First-principles data

When Au4Tl2Se3 in Pmmn is calculated with r2SCAN+rVV10, the formation energy is -0.24 eV atom⁻¹.
When NbTa2O6 in Immm is calculated with r2SCAN+D4, the formation energy is -2.91 eV atom⁻¹.
We ran r²SCAN on Mn3SnB in Pm-3m and found that its formation energy is -0.12 eV atom⁻¹.
We ran r²SCAN on Mg2BN2F in Imm2 and found that its formation energy is -1.71 eV atom⁻¹.
We ran PBEsol on TiU3Sb5 in P6_3/mcm and found that its formation energy is -0.34 eV atom⁻¹.
When TlBiSe2 in R-3m is calculated with r2SCAN+rVV10, the formation energy is -0.42 eV atom⁻¹.
We ran r2SCAN+U on GaCsO2 in I-42d and found that its formation energy is -2.06 eV atom⁻¹.
We ran r²SCAN on ReScBa2O6 in Fm-3m and found that its formation energy is -2.96 eV atom⁻¹.
We ran r²SCAN on SnPbO3 in P-31m and found that its formation energy is -1.60 eV atom⁻¹.
When V3MgO6 in P2_1 is calculated with r2SCAN+D3, the formation energy is -2.74 eV atom⁻¹.
When NiSr2TeO6 in Fm-3m is calculated with r²SCAN, the formation energy is -2.13 eV atom⁻¹.
We ran r2SCAN0 on BeBaF4 in I4_1/a and found that its formation energy is -4.01 eV atom⁻¹.
When AuFeS2 in I-42d is calculated with r²SCAN, the formation energy is -0.29 eV atom⁻¹.
When Rb2CdSe2O6 in R-3m is calculated with HSE06, the formation energy is -1.28 eV atom⁻¹.
We ran PBE on WMgO4 in C2/m and found that its formation energy is -2.44 eV atom⁻¹. In the lab, WMgO4 (P2/c) shows a formation enthalpy of -366.3 kcal/mol (298 K).
When AgBiHf2O6 in Pmc21 is calculated with r²SCAN, the formation energy is -2.59 eV atom⁻¹.